DFT results

Formula  Space group  Case  Method  Mean distance to the nearest neighbour [Å]  Shortest distance from F to its first shell of neighbours [Å]  Longest distance from F to its first shell of neighbours [Å]
Na2UF8  I4/mmm  +3.6% biaxial strain in the (001) plane, other dimensions held  HSE06  2.179  2.106  2.106